DFT results

Within r²SCAN+rVV10, C20H14ClN [P-1, no. 2] is found to have an elastic constant (C45) of 1.4 GPa, an elastic constant (C46) of -0.1 GPa and an elastic constant (C56) of 1.0 GPa.